{"formula": "O-precovered Ru(0001) (0.25 ML, hcp sites, 2×2)", "case": "surface Ru atom (bonded to H and 9 Ru, and to B of the adsorbate; 1.2 Å below the adsorbate-free surface's top heavy atom; one of 2 alike) beside reacted BH3 (split into BH2 (on O and Ru) and H (on Ru)), surface concentration Γ = 0.99 nm⁻²", "xc": "r2SCAN ΔSCF on r2SCAN+rVV10 geometries", "remark": "its lab check passed, but had no case like this; other products may be lower", "core-level Ru 3d5/2 binding energy (from the Fermi level, calibrated to one measured line) [eV]": 279.73, "core-level Ru 3d5/2 binding-energy shift (relative to the substrate's own line) [eV]": -0.26, "initial-state part of the Ru 3d5/2 shift (relative to the substrate's own line) [eV]": -0.30, "final-state (screening) part of the Ru 3d5/2 shift (relative to the substrate's own line) [eV]": 0.04}